Formula	System	Method	Remark	Energy relative to the stoichiometric interface (O₂ reference at 0 K, uncorrected) [eV per O added]
short-circuited IrO₂(100)/Hf₀.₅Zr₀.₅O₂(001)/IrO₂(100) capacitor with a polar Pca2_1 film and O-terminated electrodes	8 cation planes thick, ordered alloy, rutile IrO2 strained to fit the film, abrupt single-domain model, polarization counted from cubic fluorite, with 1/2 O added for each outermost cation at its top interface, polarized toward the top interface	RPBE on r2SCAN+rVV10 geometries	not checked against measurements; an electrode reconstructed; the reference film became distorted at an interface; includes any change in the interface's reconstruction	-0.36
a shorted capacitor of polar (Pca21) HfO2 (001) between Ti-ended TiN(111) electrodes	8 cation planes thick, rock-salt TiN strained to fit the film, abrupt single-domain model, polarization counted from cubic fluorite, with 1 O added for each outermost cation at its top interface, polarized toward the top interface	PBEsol with a finer k-mesh on r2SCAN+rVV10 geometries	not checked against measurements; includes any change in the interface's reconstruction	-5.16